Task: estimate the PET-OMat-S+D3(BJ) (machine-learned potential) result for Cd5SeTe4 in I-4 (+4.5% uniaxial strain along [110]).
Answer: energy relative to the unstrained cell 6.145 meV/atom and uniaxial stress, positive in tension 1.363 GPa

Q: What does PET-OMAD-S (machine-learned potential) give for hafnium(IV) silicate in Cmmm, orthorhombic (-1% (001) biaxial strain)?
A: The lowest optical phonon at the zone centre (negative if imaginary) is 127.9 cm⁻¹.

Task: estimate the DFT-LDA result for SrYGaO4 (strontium yttrium gallium oxide) in I4mm, tetragonal (16 GPa) (remark: doubtful).
Answer: hole mass (harmonic mean over directions) 1.995 m_e

Q: What does PET-OMat-S (machine-learned potential) give for hafnium(III) nitride in Fm-3m, cubic (at the lattice parameters of NbN) (remark: without LO-TO splitting)?
A: The top optical phonon is 529 cm-1.